Crystal	System	Method	Remark	Result
Mg-substituted ZnO in the layered hexagonal phase, kept flat, with Mg at 33.3% cation-site occupancy	fully relaxed, single Zn32Mg16O48 SQS	PBEsol	not checked against measurements	energy difference from the wurtzite phase, E − E_wurtzite 55.3 meV per formula unit
an O vacancy with added 2 H near the interface of amorphous HfO2 on amorphous InGa3Zn2O8	0.2 Å into the amorphous HfO2 from interface 1	HSE06	one site in one model; one charge is only metastable; the passivant doesn't stay bonded at the defect; this method missed its lab check	E(+4/+2) − EV, with EV of amorphous InGa3Zn2O8 3.43 eV
isolated Cs⁰–Os⁰ atom pair	lowest-energy electronic solution found, head-on encounter, energy as ECM	scalar-relativistic MP2	not checked against measurements; lacks spin-orbit coupling, which matters here	closest-approach distance at 1 eV 2.111 Å; closest-approach distance at 3 eV 1.946 Å; closest-approach distance at 10 eV 1.759 Å; closest-approach distance at 30 eV 1.543 Å; closest-approach distance at 100 eV 1.273 Å
reaction TiCpCl* → TiCl* + (Cp)* on Si-terminated C54-TiSi2(111) precovered with 8.8 Si per nm²	simulation cell of 1.36 nm² in the surface plane	rev-vdW-DF2	this method puts whole depositions too far uphill	ΔE_rxn (species adsorbed separately) 0.87 eV